HISS predicts that In6P3AsSb2 in P3m1, No. 156 has an average volume per atom of 28.5 A^3/atom.

DFT-HSE06 gives BiAlPAs in Cc, No. 9 a bulk modulus of 50 GPa.

optB88-vdW predicts that AgIn2Ga in Cm, No. 8 (remark: doubtful) has a density of states within about 0.2 eV of the Fermi energy of 0.305 states/eV per atom and a ⟨v_F⟩ of 10.64 10⁵ m/s.

DFT-HSE06 predicts that Nb3WB4 in Cm, No. 8 has an average volume per atom of 11.0 A^3/atom.

DFT-HSE06 gives ordered RbGaSe0.5Te1.5 in C2, No. 5 a theoretical energy gap of 2.25 eV.

HSE12 predicts that Cd4SnGeO8 in C2/m (+1.5% biaxial strain in the (010) plane, other dimensions held) has a theoretical energy gap of 2.25 eV.

CAM-B3LYP gives SrAl2P2 in R-3m, No. 166 (in the SrIn2P2 lattice) a theoretical energy gap of 3.48 eV.

DFT-r2SCAN gives A15 Nb3Sn in Pm-3n (+1.6% uniaxial strain along [001], other dimensions held) a mean nearest-neighbour distance of 2.711 Å, a shortest Nb–neighbor distance in the first coordination shell of 2.587 Å and a first-shell Nb bond distance (max.) of 3.309 Å.